First-principles data

Formula  Symmetry  System  Method  Remark  Result
AgSnO(PO₄)  C2/c, no. 15  at 600 K  r2SCAN  -  κL 1.4 W m-1 K-1; lattice thermal conductivity κl in the absence of isotopic disorder 1.4 W m-1 K-1; polycrystalline lattice thermal conductivity (100 nm grain size) 1.3 W m-1 K-1; lattice heat diffusivity 0.46 mm²/s; volumetric heat capacity at constant volume 2.96 MJ/(m³ K); anharmonic phonon linewidth as a percentage of phonon frequency (weighted by heat capacity) 6.7
α-yttrium disilicate  -  at 600 K  r2SCAN  -  κL 1.5 W m-1 K-1; lattice thermal conductivity κl in the absence of isotopic disorder 1.5 W m-1 K-1; polycrystalline lattice thermal conductivity (100 nm grain size) 1.5 W m-1 K-1; lattice heat diffusivity 0.49 mm²/s; volumetric heat capacity at constant volume 3.06 MJ/(m³ K); anharmonic phonon linewidth as a percentage of phonon frequency (weighted by heat capacity) 4.4
PdCrSbO₆  P4₂nm, no. 102  at 600 K  r2SCAN+U  -  lattice thermal conductivity (κl) along [100] 10 W m-1 K-1; b-direction phonon thermal conductivity kph 10 W m-1 K-1; c-axis phonon thermal conductivity kph 15 W m-1 K-1
vanadyl pyrophosphate ((VO)₂P₂O₇)  Pbcn, no. 60  at 600 K  r2SCAN+U  -  lattice thermal conductivity (κl) along [100] 3.9 W m-1 K-1; b-direction phonon thermal conductivity kph 3.9 W m-1 K-1; c-axis phonon thermal conductivity kph 3.4 W m-1 K-1
Ca₂MnInO₅  P2₁, no. 4  at 300 K  r2SCAN+U  -  lattice thermal conductivity (κl) along [100] 3.9 W m-1 K-1; b-direction phonon thermal conductivity kph 1.6 W m-1 K-1; c-axis phonon thermal conductivity kph 2.3 W m-1 K-1
Ba₄Cu₃SnO₉  Pm-3n, no. 223  at 600 K  r2SCAN  -  κL 1.9 W m-1 K-1; lattice thermal conductivity κl in the absence of isotopic disorder 1.9 W m-1 K-1; polycrystalline lattice thermal conductivity (100 nm grain size) 1.7 W m-1 K-1; lattice heat diffusivity 0.72 mm²/s; volumetric heat capacity at constant volume 2.66 MJ/(m³ K); anharmonic phonon linewidth as a percentage of phonon frequency (weighted by heat capacity) 6.0
BaSi₂As₂  P4₂mc, no. 105  at 300 K  r2SCAN+rVV10  -  κL 2.7 W m-1 K-1; lattice thermal conductivity κl in the absence of isotopic disorder 2.7 W m-1 K-1; polycrystalline lattice thermal conductivity (100 nm grain size) 1.4 W m-1 K-1; lattice heat diffusivity 1.8 mm²/s; volumetric heat capacity at constant volume 1.50 MJ/(m³ K); anharmonic phonon linewidth as a percentage of phonon frequency (weighted by heat capacity) 1.1
AsSBr  P2₁/c, no. 14  at 600 K  r2SCAN+rVV10  -  b-direction phonon thermal conductivity kph 0.72 W m-1 K-1
SrVTeO₆  P-31c, no. 163  at 600 K  r2SCAN  -  lattice thermal conductivity (κl) along [100] 2.3 W m-1 K-1; b-direction phonon thermal conductivity kph 2.3 W m-1 K-1; c-axis phonon thermal conductivity kph 1.4 W m-1 K-1
Ba₂CoNbO₆  I4/mmm, no. 139  at 300 K  r2SCAN+U  -  κL 5.1 W m-1 K-1; lattice thermal conductivity κl in the absence of isotopic disorder 5.1 W m-1 K-1; polycrystalline lattice thermal conductivity (100 nm grain size) 4.0 W m-1 K-1; lattice heat diffusivity 2.0 mm²/s; volumetric heat capacity at constant volume 2.56 MJ/(m³ K); anharmonic phonon linewidth as a percentage of phonon frequency (weighted by heat capacity) 2.7
Ba2PtSe  R-3m  at 300 K  r2SCAN+rVV10  -  lattice thermal conductivity (κl) along [100] 3.0 W m-1 K-1; b-direction phonon thermal conductivity kph 3.0 W m-1 K-1; c-axis phonon thermal conductivity kph 2.8 W m-1 K-1
Ce₃CuGeS₇  P6₃, no. 173  at 600 K  r2SCAN  -  κL 1.2 W m-1 K-1; lattice thermal conductivity κl in the absence of isotopic disorder 1.2 W m-1 K-1; polycrystalline lattice thermal conductivity (100 nm grain size) 0.93 W m-1 K-1; lattice heat diffusivity 0.66 mm²/s; volumetric heat capacity at constant volume 1.81 MJ/(m³ K); anharmonic phonon linewidth as a percentage of phonon frequency (weighted by heat capacity) 4.2
anti-CdI2-type tantalum hemicarbide  -  at 600 K  r2SCAN  metallic, and in good metals electrons carry most of the heat; by r2SCAN, their part is 52 W/(m K) at 300 K; the lattice part leaves out scattering by electrons, so may be too high  κL 84 W m-1 K-1; lattice thermal conductivity κl in the absence of isotopic disorder 84 W m-1 K-1; polycrystalline lattice thermal conductivity (100 nm grain size) 36 W m-1 K-1; lattice heat diffusivity 30 mm²/s; volumetric heat capacity at constant volume 2.80 MJ/(m³ K); anharmonic phonon linewidth as a percentage of phonon frequency (weighted by heat capacity) 0.24
BaGa(BO₃)F₂  P6₃/m, no. 176  at 300 K  r2SCAN  -  lattice thermal conductivity (κl) along [100] 2.4 W m-1 K-1; b-direction phonon thermal conductivity kph 2.4 W m-1 K-1; c-axis phonon thermal conductivity kph 2.3 W m-1 K-1
KNaGdTaO₅  P4/nmm, no. 129  at 300 K  r2SCAN  -  κL 2.5 W m-1 K-1; lattice thermal conductivity κl in the absence of isotopic disorder 2.5 W m-1 K-1; polycrystalline lattice thermal conductivity (100 nm grain size) 1.9 W m-1 K-1; lattice heat diffusivity 1.1 mm²/s; volumetric heat capacity at constant volume 2.29 MJ/(m³ K); anharmonic phonon linewidth as a percentage of phonon frequency (weighted by heat capacity) 5.2
Ga₄Al₂O₉  P-3c1, no. 165  at 300 K  r2SCAN  -  κL 13 W m-1 K-1; lattice thermal conductivity κl in the absence of isotopic disorder 13 W m-1 K-1; polycrystalline lattice thermal conductivity (100 nm grain size) 6.9 W m-1 K-1; lattice heat diffusivity 4.0 mm²/s; volumetric heat capacity at constant volume 3.16 MJ/(m³ K); anharmonic phonon linewidth as a percentage of phonon frequency (weighted by heat capacity) 1.5